r²SCAN+rVV10 run on Ru_6 on ML 1T-HfS2, lowest-energy flat-lying configuration (remark: the flat form isn't level) finished: minimum intra-cluster Ru-Ru bond length = 2.56 Å, closest contact with a surface S atom = 2.18 Å, net Bader charge of the cluster = 0.43 e, μ_spin(cluster), Hirshfeld = 0.2 μB, cluster–support adhesion energy, E_adh (gas-phase cluster fixed in the adsorbed geometry as reference, positive for binding) = 12.61 eV
r²SCAN+rVV10 run on Ru_6 adsorbed on pristine β-Si3N4(0001), lowest in energy among the heaped or upright isomers (remark: the surface is metastable, as it has a lower form) finished: minimum intra-cluster Ru-Ru bond length = 2.21 Å, closest contact with a surface N atom = 1.94 Å, net Bader charge of the cluster = 0.53 e, μ_spin(cluster), Hirshfeld = 4.0 μB, cluster–support adhesion energy, E_adh (gas-phase cluster fixed in the adsorbed geometry as reference, positive for binding) = 17.09 eV